First-principles data

## WNbB2 (Amm2, orthorhombic)
linear response in PBEsol results
electron-phonon coupling λ: 0.52

## L10 HgPt
linear response in PBEsol results
electron-phonon coupling λ: 0.15

## cubic perovskite NbBaO3 (Pm-3m, cubic)
linear response in r2SCAN results
electron-phonon coupling λ: 0.20

## Zr3Bi (Pm-3n)
linear response in PBEsol results
electron-phonon coupling λ: 1.47

## BaNa (Pm-3m, cubic)
linear response in PBEsol results
electron-phonon coupling λ: 0.34

## Zr2CI2 (P-3m1, trigonal)
linear response in PBEsol results
electron-phonon coupling λ: 0.09

## Tl3Ba (P6_3/mmc, hexagonal)
linear response in PBEsol results
electron-phonon coupling λ: 0.80

## Cu2KAs2 (I4/mmm, tetragonal)
linear response in PBEsol results
electron-phonon coupling λ: 0.34

## ZnLi2Si (P6_3/mmc, hexagonal)
linear response in r2SCAN results
electron-phonon coupling λ: 0.19

## Al2Y3Si4 (P-6m2, hexagonal)
linear response in r2SCAN results
electron-phonon coupling λ: 0.64

## Zr4CN3 (R-3m, rhombohedral)
linear response in PBEsol results
electron-phonon coupling λ: 0.58

## L12 Cu3Pd
linear response in PBEsol results
electron-phonon coupling λ: 0.12

## Mg2In (P-62m)
linear response in PBEsol results
electron-phonon coupling λ: 0.43

## NbC (R-3m)
linear response in PBEsol results
electron-phonon coupling λ: 1.02
experimental value: NbC (Fm-3m): electron–phonon coupling constant = 0.61

## WTa2 (I4/mmm, tetragonal)
linear response in PBEsol results
electron-phonon coupling λ: 0.54

## HgPdBa (P-6m2, hexagonal)
linear response in PBEsol results
electron-phonon coupling λ: 0.36

## RhLaGe2 (Cmcm, orthorhombic)
linear response in PBEsol results
electron-phonon coupling λ: 0.56

## Mg2La (P6_3/mmc, hexagonal)
linear response in PBEsol results
electron-phonon coupling λ: 1.12

## RuLiP (P4/nmm, tetragonal)
linear response in PBEsol results
electron-phonon coupling λ: 0.23

## Be2Pt3Sr (P6/mmm, hexagonal)
linear response in PBEsol results
electron-phonon coupling λ: 0.28

## SrBa (Pm-3m, cubic)
linear response in PBEsol results
electron-phonon coupling λ: 0.20

## BeCaGe (P-6m2, hexagonal)
linear response in PBEsol results
electron-phonon coupling λ: 0.40

## CaIrSb (F-43m)
linear response in r2SCAN results
electron-phonon coupling λ: 1.14

## Ru3LaB2 (P6/mmm, hexagonal)
linear response in PBEsol results
electron-phonon coupling λ: 0.63